{"compound": "HfO2(001) thin-film capacitor (polar Pca2_1 phase) with TaN(001) electrodes at zero bias (short circuit)", "system": "8 cation monolayers, rocksalt TaN epitaxially strained to the ferroelectric, atomically sharp interfaces, monodomain, P referenced to the Fm-3m fluorite phase", "method": "LDA on r²SCAN+rVV10 geometries", "remark": "not checked against measurements; the electrode is strained by up to 6.4%; an electrode reconstructed", "out-of-plane electric field in the film (negative when opposite to the polarization) [MV/cm]": -3.8}
{"compound": "short-circuited W(110)/Hf0.5Zr0.5O2(001)/W(110) capacitor with a polar Pca2_1 film", "system": "8 cation planes thick, ordered alloy, bcc W strained to fit the film, abrupt single-domain model, polarization counted from cubic fluorite, with 1/2 O removed for each outermost cation at its top interface, polarized away from the top interface", "method": "PBEsol on r²SCAN+rVV10 geometries", "remark": "not checked against measurements", "out-of-plane electric field in the film (negative when opposite to the polarization) [MV/cm]": 1.4}
{"compound": "wurtzite-type Zn0.67Mg0.33O(0001) capacitor with Ta-terminated TaN(111) electrodes at zero bias", "system": "rock-salt TaN contacts strained to fit a film 8 cation layers thick, ordered alloy with the less common cation in zigzag chains, single polarization domain", "method": "LDA on r²SCAN+rVV10 geometries", "remark": "not checked against measurements; an interface reacted; carriers spilled into the film in r2SCAN+rVV10, so barriers and fields reflect a pinned band edge, not the interface", "out-of-plane electric field in the film (negative when opposite to the polarization) [MV/cm]": -2.2}
{"compound": "a shorted capacitor of polar (Pca21) Hf0.5Zr0.5O2 (111) between V-ended VN(111) electrodes", "system": "6 cation planes thick, ordered alloy, rock-salt VN strained to fit the film, abrupt single-domain model, polarization counted from cubic fluorite", "method": "r²SCAN+rVV10", "remark": "not checked against measurements; the electrode is strained by up to 6.9%; an electrode reconstructed", "out-of-plane electric field in the film (negative when opposite to the polarization) [MV/cm]": -0.7}
{"compound": "short-circuited thin-film capacitor of (001)-oriented P4mm KNbO3 contacted by the NiO2 planes of two LaNiO3(001) electrodes", "system": "17 cation layers, KO-terminated, cubic perovskite LaNiO3 strained to match the film, abrupt interfaces, single domain", "method": "r²SCAN+rVV10", "remark": "not checked against measurements; sensitive to spin; carriers spilled into the film in r2SCAN+rVV10, so barriers and fields reflect a pinned band edge, not the interface", "out-of-plane electric field in the film (negative when opposite to the polarization) [MV/cm]": -2.4}
{"compound": "short-circuited Pd(001)/KNbO3(001)/Pd(001) capacitor with a tetragonal P4mm film", "system": "ferroelectric thickness 16 cation layers, lower face NbO2, upper face KO, fcc palladium contacts strained to match it, ideally abrupt interfaces, one domain, P toward the top contact after switching on its own from the opposite direction", "method": "LDA on r²SCAN+rVV10 geometries", "remark": "not checked against measurements; carriers spilled into the film in r2SCAN+rVV10, so barriers and fields reflect a pinned band edge, not the interface", "out-of-plane electric field in the film (negative when opposite to the polarization) [MV/cm]": 1.4}
{"compound": "short-circuited thin-film capacitor of (001)-oriented P4mm BaTiO3 contacted by the RuO2 planes of two SrRuO3(001) electrodes", "system": "17 cation planes thick, ending in BaO, cubic perovskite SrRuO3 strained to fit the film, abrupt single-domain model, with La in place of all the outermost cations at its top interface, polarized away from the top interface, reached by spontaneous reversal from the opposite polarity", "method": "TASK on r²SCAN+rVV10 geometries", "remark": "not checked against measurements; sensitive to spin; a band edge is near the Fermi level in r2SCAN+rVV10, so carriers may spill into the film", "out-of-plane electric field in the film (negative when opposite to the polarization) [MV/cm]": -0.8}
{"compound": "short-circuited Ru(0001)/Hf0.5Zr0.5O2(111)/Ru(0001) capacitor with a polar Pca2_1 film", "system": "6 cation planes thick, ordered alloy, hcp Ru strained to fit the film, abrupt single-domain model, polarization counted from cubic fluorite, with 1/2 O removed and 1/2 F added for each outermost cation at its top interface, polarized away from the top interface", "method": "RPBE on r²SCAN+rVV10 geometries", "remark": "not checked against measurements", "out-of-plane electric field in the film (negative when opposite to the polarization) [MV/cm]": 2.8}
{"compound": "wurtzite-type Al0.75Y0.25N(0001) capacitor with N-terminated TaN(111) electrodes at zero bias", "system": "film thickness 8 cation planes, less abundant cation ordered in zigzag chains, rock-salt-structured TaN strained in-plane to match the film, atomically sharp interfaces, single-domain state", "method": "PBEsol on r²SCAN+rVV10 geometries", "remark": "not checked against measurements; the electrode is strained by up to 7.8%; an electrode reconstructed", "out-of-plane electric field in the film (negative when opposite to the polarization) [MV/cm]": 1.4}
{"compound": "a shorted capacitor of polar (Pca21) Hf0.5Zr0.5O2 (001) between Ag(111) electrodes", "system": "8 cation planes thick, ordered alloy, fcc Ag strained to fit the film, abrupt single-domain model, polarization counted from cubic fluorite", "method": "r²SCAN+rVV10", "remark": "not checked against measurements", "out-of-plane electric field in the film (negative when opposite to the polarization) [MV/cm]": 1.3}
{"compound": "(0001)-oriented wurtzite Al0.67Sc0.33N between shorted (111)-oriented aluminum electrodes", "system": "8 cation planes thick, ordered alloy with zigzag chains of the rarer cation, fcc Al strained to fit the film, abrupt single-domain model, with 2/3 N added for each outermost cation at its top interface, polarized toward the top interface", "method": "PBEsol on r²SCAN+rVV10 geometries", "remark": "not checked against measurements; an electrode reconstructed", "out-of-plane electric field in the film (negative when opposite to the polarization) [MV/cm]": 0.1}
{"compound": "short-circuited CoSi2(001)/Hf0.5Zr0.5O2(001)/CoSi2(001) capacitor with a ferroelectric Pca2_1 film and Si-terminated electrodes", "system": "8 cation planes thick, ordered alloy, fluorite-type CoSi2 strained to fit the film, abrupt single-domain model, polarization counted from cubic fluorite, with 1 O removed for each outermost cation at its top interface, polarized toward the top interface", "method": "r²SCAN+rVV10", "remark": "not checked against measurements; the electrode is strained by up to 5.1%", "out-of-plane electric field in the film (negative when opposite to the polarization) [MV/cm]": -5.2}
{"compound": "short-circuited Rh(001)/BaTiO3(001)/Rh(001) capacitor with a tetragonal P4mm film", "system": "17 cation planes thick, ending in BaO, fcc Rh strained to fit the film, abrupt single-domain model", "method": "TASK on r²SCAN+rVV10 geometries", "remark": "not checked against measurements", "out-of-plane electric field in the film (negative when opposite to the polarization) [MV/cm]": 1.1}
{"compound": "a shorted capacitor of polar (Pca21) Hf0.5Zr0.5O2 (001) between Ti-ended TiN(111) electrodes", "system": "8 cation planes thick, ordered alloy, rock-salt TiN strained to fit the film, abrupt single-domain model, polarization counted from cubic fluorite, with 1/2 O removed for each outermost cation at its top interface, polarized away from the top interface", "method": "RPBE on r²SCAN+rVV10 geometries", "remark": "not checked against measurements; the film became distorted at an interface", "out-of-plane electric field in the film (negative when opposite to the polarization) [MV/cm]": -2.7}
{"compound": "short-circuited Pt(001)/BaTiO3(001)/Pt(001) capacitor with a tetragonal P4mm film", "system": "ferroelectric thickness 17 cation layers, TiO2 terminal planes, -3% strain along both in-plane axes, fcc platinum contacts strained to match the film, ideally abrupt interfaces, one domain", "method": "TASK on r²SCAN+rVV10 geometries", "remark": "not checked against measurements; a band edge is near the Fermi level in r2SCAN+rVV10, so carriers may spill into the film", "out-of-plane electric field in the film (negative when opposite to the polarization) [MV/cm]": -2.0}
{"compound": "wurtzite-type AlN(0001) capacitor with O-terminated RuO2(100) electrodes at zero bias", "system": "single polar domain, 8 cation layers thick, RuO2 (rutile structure) strained to the film's in-plane lattice", "method": "LDA on r²SCAN+rVV10 geometries", "remark": "not checked against measurements; an electrode reconstructed; an interface reacted", "out-of-plane electric field in the film (negative when opposite to the polarization) [MV/cm]": -7.6}
{"compound": "short-circuited thin-film capacitor of (001)-oriented P4mm PbTiO3 contacted by the RuO2 planes of two SrRuO3(001) electrodes", "system": "PbO-terminated film of 17 cation planes under -3% biaxial strain, cubic perovskite SrRuO3 electrodes coherently strained to the film, sharp interfaces, monodomain", "method": "PBEsol on r²SCAN+rVV10 geometries", "remark": "not checked against measurements; sensitive to spin; carriers spilled into the film in r2SCAN+rVV10, so barriers and fields reflect a pinned band edge, not the interface", "out-of-plane electric field in the film (negative when opposite to the polarization) [MV/cm]": -4.8}
{"compound": "a shorted capacitor of tetragonal (P4mm) PbZr0.5Ti0.5O3 (001) between O-ended RuO2(101) electrodes", "system": "11 cation planes thick, ending in PbO, ordered alloy, rutile RuO2 strained to fit the film, single domain", "method": "LDA on r²SCAN+rVV10 geometries", "remark": "not checked against measurements; the electrode is strained by up to 5.5%; an interface reacted", "out-of-plane electric field in the film (negative when opposite to the polarization) [MV/cm]": -3.4}
{"compound": "a shorted capacitor of tetragonal (P4mm) PbTiO3 (001) between Pt(001) electrodes", "system": "17 cation planes thick, ending in PbO, fcc Pt strained to fit the film, abrupt single-domain model, with La in place of all the outermost cations at its top interface, polarized away from the top interface", "method": "RPBE on r²SCAN+rVV10 geometries", "remark": "not checked against measurements; a band edge is near the Fermi level in r2SCAN+rVV10, so carriers may spill into the film", "out-of-plane electric field in the film (negative when opposite to the polarization) [MV/cm]": -2.4}
{"compound": "short-circuited SrRuO3(001)/wurtzite AlN(0001)/SrRuO3(001) capacitor with RuO2-terminated electrodes", "system": "8 cation planes thick, cubic perovskite SrRuO3 strained to fit the film, single domain", "method": "LDA on r²SCAN+rVV10 geometries", "remark": "not checked against measurements; an electrode reconstructed; an interface reacted; sensitive to spin", "out-of-plane electric field in the film (negative when opposite to the polarization) [MV/cm]": -4.5}
{"compound": "a shorted capacitor of polar (Pca21) Hf0.5Zr0.5O2 (001) between Ta-ended TaN(111) electrodes", "system": "8 cation planes thick, ordered alloy, rock-salt TaN strained to fit the film, abrupt single-domain model, polarization counted from cubic fluorite", "method": "TASK on r²SCAN+rVV10 geometries", "remark": "not checked against measurements; an electrode reconstructed", "out-of-plane electric field in the film (negative when opposite to the polarization) [MV/cm]": 4.2}
{"compound": "wurtzite-type AlN(0001) capacitor with Si-terminated CoSi2(001) electrodes at zero bias", "system": "abrupt single-domain model, 8 cation planes across the film, CoSi2 (Fm-3m fluorite) lattice-matched to the film by strain", "method": "PBEsol on r²SCAN+rVV10 geometries", "remark": "not checked against measurements; an electrode reconstructed", "out-of-plane electric field in the film (negative when opposite to the polarization) [MV/cm]": 6.1}
{"compound": "(0001)-oriented wurtzite Al0.67Sc0.33N between shorted (110)-oriented molybdenum electrodes", "system": "8 cation planes thick, ordered alloy with zigzag chains of the rarer cation, bcc Mo strained to fit the film, abrupt single-domain model, with 2/3 N added for each outermost cation at its top interface, polarized away from the top interface", "method": "RPBE on r²SCAN+rVV10 geometries", "remark": "not checked against measurements; an electrode reconstructed", "out-of-plane electric field in the film (negative when opposite to the polarization) [MV/cm]": -2.2}
{"compound": "a shorted capacitor of tetragonal (P4mm) BaTiO3 (001) between SrO-ended SrVO3(001) electrodes", "system": "17 cation planes thick, ending in TiO2, cubic perovskite SrVO3 strained to fit the film, abrupt single-domain model", "method": "r²SCAN+rVV10", "remark": "not checked against measurements; sensitive to spin; carriers spilled into the film in r2SCAN+rVV10, so barriers and fields reflect a pinned band edge, not the interface", "out-of-plane electric field in the film (negative when opposite to the polarization) [MV/cm]": -1.9}
{"compound": "a shorted capacitor of polar (Pca21) Hf0.5Zr0.5O2 (001) between B-ended ZrB2(0001) electrodes", "system": "8 cation planes thick, ordered alloy, AlB2-type ZrB2 strained to fit the film, abrupt single-domain model, polarization counted from cubic fluorite", "method": "TASK on r²SCAN+rVV10 geometries", "remark": "not checked against measurements", "out-of-plane electric field in the film (negative when opposite to the polarization) [MV/cm]": 2.6}
{"compound": "slab of Pca2_1 Hf0.5Zr0.5O2(111) in contact on both sides with the (111) surface of short-circuited molybdenum electrodes", "system": "6-cation-layer monodomain ordered-alloy film, abrupt interfaces, body-centered cubic molybdenum strained to match, cubic fluorite as the polarization reference", "method": "LDA on r²SCAN+rVV10 geometries", "remark": "not checked against measurements; the electrode is strained by up to 7.2%", "out-of-plane electric field in the film (negative when opposite to the polarization) [MV/cm]": 1.6}
{"compound": "(001)-oriented ferroelectric PbTiO3 film (P4mm) sandwiched between short-circuited nickel-terminated NiAl(001) electrodes", "system": "TiO2-terminated film of 17 cation planes, NiAl electrodes (CsCl structure) coherently strained to the film, sharp interfaces, monodomain", "method": "r²SCAN+rVV10", "remark": "not checked against measurements; carriers spilled into the film in r2SCAN+rVV10, so barriers and fields reflect a pinned band edge, not the interface", "out-of-plane electric field in the film (negative when opposite to the polarization) [MV/cm]": -3.5}
{"compound": "a shorted capacitor of tetragonal (P4mm) PbZr0.5Ti0.5O3 (001) between Cu(001) electrodes", "system": "17 cation planes thick, ending in (Zr,Ti)O2, ordered alloy, fcc Cu strained to fit the film, abrupt single-domain model", "method": "RPBE on r²SCAN+rVV10 geometries", "remark": "not checked against measurements; a band edge may be pinned at the Fermi level", "out-of-plane electric field in the film (negative when opposite to the polarization) [MV/cm]": -3.0}
{"compound": "a shorted capacitor of polar (Pca21) Hf0.5Zr0.5O2 (001) between Hf-ended HfN(111) electrodes", "system": "8 cation planes thick, ordered alloy, rock-salt HfN strained to fit the film, abrupt single-domain model, polarization counted from cubic fluorite", "method": "r²SCAN+rVV10", "remark": "not checked against measurements; the electrode is strained by up to 5.3%; the film became distorted at an interface", "out-of-plane electric field in the film (negative when opposite to the polarization) [MV/cm]": -1.9}
{"compound": "a shorted capacitor of polar (Pca21) HfO2 (001) between Pd(111) electrodes", "system": "8 cation planes thick, fcc Pd strained to fit the film, abrupt single-domain model, polarization counted from cubic fluorite", "method": "r²SCAN+rVV10", "remark": "not checked against measurements; the electrode is strained by up to 5.3%; an electrode reconstructed", "out-of-plane electric field in the film (negative when opposite to the polarization) [MV/cm]": 2.4}
{"compound": "tetragonal P4mm BaTiO3(001) slab between two TiN(001) contacts held at the same potential", "system": "17 cation planes thick, ending in BaO, rock-salt TiN strained to fit the film, abrupt single-domain model", "method": "RPBE on r²SCAN+rVV10 geometries", "remark": "not checked against measurements; the electrode is strained by up to 6.1%; carriers spilled into the film in r2SCAN+rVV10, so barriers and fields reflect a pinned band edge, not the interface", "out-of-plane electric field in the film (negative when opposite to the polarization) [MV/cm]": 1.4}
{"compound": "wurtzite-type Ga0.67Sc0.33N(0001) capacitor with Nb-terminated NbN(111) electrodes at zero bias", "system": "film thickness 8 cation planes, less abundant cation ordered in zigzag chains, rock-salt-structured NbN strained in-plane to match the film, atomically sharp interfaces, single-domain state", "method": "LDA on r²SCAN+rVV10 geometries", "remark": "not checked against measurements; the electrode is strained by up to 6.2%", "out-of-plane electric field in the film (negative when opposite to the polarization) [MV/cm]": -1.0}